- NaMn7O12 [Im-3]: r²SCAN+U field gradient Vzz (Na) 0.00 ×10²¹ V/m², field gradient Vzz (O) -9.06 ×10²¹ V/m², field gradient's asymmetry (O) 0.62, quadrupole coupling size (O) 5.61 MHz, highest NQR line (O) 1.58 MHz
- erbium thulium nitride (ErTm5N6) [C2/m]: r²SCAN shifted to the HSE06 gap (remark: 4f levels left out) calculated onset above band gap 0.55 eV, onset of direct absorption at 10 per μm 1.63 eV, direct absorption at 589 nm 19 per μm, efficiency of an ideal solar cell 0.5 μm thick by direct absorption 17.4 %